| Compound | Space group | Method | Remark | Result | experiment |
|---|---|---|---|---|---|
| CaF2·5H2O | C2 | r2SCAN+D3 | - | computed least direct gap 6.50 eV | - |
| SrBeCm2O5 | C2 | HSE06 | - | computed least direct gap 5.19 eV | - |
| FeC2N2 | P-31m | r2SCAN | - | computed least direct gap 1.13 eV | - |
| Ho3CsTe5 | Pnma | HSE06 | 4f levels left out | computed least direct gap 1.36 eV | - |
| scheelite-type potassium periodate | - | r2SCAN | - | computed least direct gap 3.15 eV | - |
| lithium hexafluorosilicate (Li2SiF6) | P312 | r2SCANh | - | computed least direct gap 10.85 eV; density 2.99 g/cm³; energy above competing phases 23 meV/atom | Li2SiF6 (hexagonal, P321): density 2.8 g/cm³ |
| Cu3Li5S4 | P-43m | HSE06 | - | computed least direct gap 2.87 eV | - |
| Fe3Si2O8 | C2/m | r2SCAN+U | - | computed least direct gap 0.32 eV | - |